r2SCAN+rVV10//rev-vdW-DF2 gives the reaction I2* → 2 I* on N-terminated ε-TaN(10-11) (remark: the same calculation in rev-vdW-DF2 missed its lab check; no saddle, as the path falls straight to the products; a reactant or product has no intact minimum) an E<sub>max</sub>(proposed path) − E(gas-phase reactant) of -1.14 eV.
r2SCAN meta-GGA predicts that an O atom (bonded to 3 In and 1 Zn; 3.50 Å from the defect) at an O vacancy with one H 2.0 Å away (charge -1; as H on metal; the missing O was bonded to 1 In, 1 Ga and 1 Zn; the metals nearest to the vacant site are Zn at 1.6 Å, Ga at 1.7 Å, In at 2.3 Å, Zn at 3.4 Å and In at 3.4 Å) in amorphous 5:1:6 indium-gallium-zinc oxide (remark: not checked against measurements; a learned potential made the glass; it may ionize in a larger cell; metals trap two of the electrons, and in HSE06 such forms are almost never as stable as charge +1; without the cell's charged background, about 0.2 eV higher per unit of positive charge; with the core hole its sign may differ) has an initial-state ΔBE(O 1s) vs. the O mean in the defect-free film of -0.17 eV and an initial-state O 1s core-level binding energy shift relative to the same atom in the defect-free structure of -0.05 eV.
HSE06 on r2SCAN geometries gives an O atom (bonded to 1 In and 3 Zn at 1.91 to 2.22 Å) in amorphous In-Zn oxide (In:Zn = 1:2) (defect-free, quenched sample 4) (remark: such values missed their lab check; a learned potential made the glass) a ¹⁷O quadrupolar coupling constant C_Q of -1.23 MHz.
RPBE//rev-vdW-DF2 predicts that the reaction H2O* + O* → 2 OH* on Ir(211) precovered with 9.1 O per nm² (1.09 nm² cell) (remark: the layer rearranges into a higher form than its reference, and a lower one may exist; the layer has a lower arrangement that the search missed; the search may have missed a lower arrangement of the layer) has an E<sub>TS</sub> − E<sub>IS</sub>, with the reactants adsorbed separately as the initial state of 0.47 eV and a reverse barrier height, E<sub>b</sub>,rev, from products at infinite separation on the surface of 0.49 eV.
TASK predicts that an O vacancy near the interface of SiO2 on Si0.75Ge0.25(110) strained to Si (2.4 Å into the amorphous SiO2 from interface 1, at a site bonded to 2 Si) (remark: one site in one model; one charge is only metastable; the same calculation in HSE06 missed its lab check) has an ε(+1/0) − E<sub>VBM</sub>, Si<sub>0.75</sub>Ge<sub>0.25</sub> of -3.27 eV.
HSE06 on r2SCAN geometries predicts that an O atom (bonded to 1 In and 2 Zn; 3.48 Å from the defect) at an O vacancy holding one H (charge +1; as H on metal; the missing O was bonded to 3 In; nearest metals In at 2.1 Å, In at 2.2 Å, In at 2.6 Å, Ga at 2.7 Å and Ga at 3.2 Å) in amorphous 2:1:3 indium-gallium-zinc oxide (remark: such values missed their lab check; a learned potential made the glass) has a ¹⁷O quadrupolar coupling constant C_Q of 4.07 MHz.
HSE06 ΔSCF on r2SCAN geometries predicts that an O atom (neighbours Ga at 1.84 Å (which has 4 O), In at 2.19 Å (5 O), In at 2.44 Å (5 O), In at 2.44 Å (6 O); 2.33 Å from the defect) at an O vacancy (charge 0; the missing O was bonded to 2 In and 2 Ga; nearest metals Ga at 1.6 Å, In at 2.1 Å, Ga at 2.2 Å, In at 2.4 Å and Ga at 3.4 Å) in amorphous ternary oxide containing indium and gallium in a mole ratio of 2 to 1 (remark: not checked against measurements; a learned potential made the glass; the structure isn't a minimum in HSE06) has a ΔE<sub>B</sub>(O 1s) with respect to the pristine-film O average of -0.07 eV.
rev-vdW-DF2 predicts that adsorbed SiH<sub>2</sub>I<sub>2</sub> on the mixed Ru/Si-terminated (110) surface of CsCl-type RuSi with a precoverage of 12.3 F atoms per nm² (A = 0.97 nm²) (remark: the surface itself rearranges; the layer rearranges into a lower form than its reference; an adsorbed state may be short-lived; it may split as it lands; the layer has a lower arrangement that the search missed; may include a further rebuilding of the surface) has a length of the longest I-Si bond within the adsorbed species of 2.44 Å and a length of the longest Si-H bond within the adsorbed species of 1.55 Å.